Simulation summary

| Crystal | Space group | Case | Functional | Remark | Maximum zone-center phonon frequency (no LO-TO splitting) [cm-1] |
|---|---|---|---|---|---|
| CoCu₇ | Fm3̄m, cubic | - | DFT-PBEsol | not the ground state; without LO-TO splitting | 275 |
| AlGaTe₃ | Cc, monoclinic | +1% biaxial strain in the (100) plane | DFT-r2SCAN | without LO-TO splitting | 335 |
| ScAgS2 | P3m1 | - | DFT-PBEsol | without LO-TO splitting | 355 |
| CaCuAl₄Ge₂ | R3̄m, rhombohedral | on the lattice of CaAuAl4Ge2 | PET-OMat-S (machine-learned potential) | without LO-TO splitting | 274 |
| Ba₂H₃Br | P3̄m1, trigonal | on the lattice of Ba2H3I | DFT-r2SCAN | without LO-TO splitting | 861 |
| La2Zn2AsSbO2 | P4mm | - | DFT-PBEsol | without LO-TO splitting | 406 |
| Sr₂Li₂CoO₂S₂ | I4/mmm, tetragonal | - | MACE-MPA-0 (machine-learned potential) | doubtful: it relaxed to a cell whose proportions differ from the given one's by over 8%; without LO-TO splitting | 489 |
| δ′-Ti₂N | - | - | SevenNet-0 (machine-learned potential) | without LO-TO splitting | 519 |
| Pb2AlNbO6 | Fm-3m | - | DFT-HSE06 | without LO-TO splitting | 830 |
| KMnSe₂ | I4̄m2, tetragonal | - | PET-OMat-S (machine-learned potential) | without LO-TO splitting | 245 |
| RbKZnSn | P21/m | +2.4% biaxial strain in the (001) plane | DFT-HSE06 | without LO-TO splitting | 228 |
| Mg₃CdZn₄Se₈ | P3m1, trigonal | - | DFT-PBEsol | without LO-TO splitting | 331 |
| InAl₅P₄As₂ | P3m1, trigonal | - | DFT-PBEsol | without LO-TO splitting | 457 |
| BiSb3STe5 | Pm | - | MACE-MPA-0+D3(BJ) (machine-learned potential) | without LO-TO splitting | 180 |
| alpha-Ti | - | +1.2% biaxial strain in the (10-10) plane | GFN1-xTB (tight binding) | without LO-TO splitting | 296 |
| MnAu5 | Cmmm | on the lattice of MnPd5 | PET-OMat-S (machine-learned potential) | without LO-TO splitting | 227 |